DFT results

* ordered SnS₀.₅Te₀.₅ in #6, -0.75% biaxial strain in the (010) plane: DFT (PBE) energy relative to the unstrained structure 0.539 meV atom⁻¹, direction-averaged in-plane stress σip (positive for tension) -0.377 GPa
* ZrW2TiSi4 in Pm, +1.5% biaxial strain in the (001) plane, other dimensions held: WC average DOS within approximately ±0.2 eV of the Fermi level 0.682 states/eV per atom
* Al₄As₄In₃P₃ in #160: PET-OMat-S (machine-learned potential) formation energy from the elements -0.37 eV/atom
* MnNi2Cu2 in I4/mmm: vdW-DF-C09 average DOS within approximately ±0.2 eV of the Fermi level 1.219 states/eV per atom, spin polarization near EF -42.46 %, maximum site-projected spin moment 2.709 Bohr magnetons
* ordered Na₀.₅Li₀.₅S in #156, -0.75% biaxial strain in the (0001) plane: WC electron band mass 0.48 mₑ
* Br₂KPPb₂ in #187, at 2 GPa: HSE06@PBE calculated electronic band gap 0.36 eV
* ThCr2Si2-type BaRh2As2 in I4/mmm: DFT (PBEsol) ρλ along the c-axis 14.68 10⁻¹⁶ Ω m²
* NbMoN2 in P-3m1, +0.8% biaxial strain in the (0001) plane: DFT (PBE) mean atomic volume 10.6 Å³ per atom
* MoTe2, sheet, +1.2% uniaxial strain along a shortest lattice vector: PBE0@PBE E_vac − E_VBM 5.39 eV
* Al₄LuO₈Sc in #12: DFT (r2SCAN) calculated electronic band gap 0.00 eV
* HfS₄Sn in #12: PBE+D3(BJ) mean atomic volume 22.3 Å³ per atom
* wurtzite zinc oxide in #186, +2% uniaxial strain along [1-100]: Tersoff (force field) energy relative to the unstrained structure 1.658 meV atom⁻¹, applied uniaxial stress (σ > 0 for tension) 2.076 GPa
* ordered MoSe₀.₅Te₁.₅, 2D slab, +0.5% uniaxial strain in its plane, at right angles to a shortest lattice vector: RPBE (remark: doubtful) E_vac − E_VBM 4.73 eV
* ordered GaTe₀.₅Se₀.₅ in #187, at 2 GPa: DFT-LDA wavenumber of the lowest-lying optical phonon at the Brillouin zone centre (negative if imaginary) 19.80 1/cm
* GeHfN₄Si in #6: DFT (PBE) electron band mass 0.38 mₑ
* ordered AlSb₀.₂₅P₀.₂₅As₀.₅ in #6, -0.75% uniaxial strain along [001]: PET-MAD-S 1.6 (machine-learned potential) mean atomic volume 23.8 Å³ per atom